DFT results

crystal	space group	case	functional	density of states within about 0.2 eV of the Fermi energy [states/eV per atom]
TaMo2S3Se3	Cm	+1.5% biaxial strain in the (001) plane	LDA	0.350
In4NPAs2	P3m1	pressurized to 2 GPa	LAK	0.063
HfIr5Al4	P4/mmm	uniaxial strain ε = +1.5% along [001]	BLYP	0.222
Ta3Mo4	I4/mmm	-	r2SCAN-L	0.537